{"compound": "BaLuCo4O7", "space_group": "Cc", "method": "r2SCAN+U", "energy offset ΔE to the next same-spin valence band [eV]": 0.00}